DFT results

r²SCAN run on heavily doped AlP (F-43m) with 1.56% substitution of Al by C ([C] = 3.8×10²⁰ cm⁻³), periodic charge-neutral doping, pristine r2SCAN lattice constants, SOC not included (remark: not checked against measurements) finished: magnetic moment per dopant atom = 0.81 μ_B, local magnetic moment of C = 0.11 μ_B, magnetic moment on the neighbours of C = 0.15 μ_B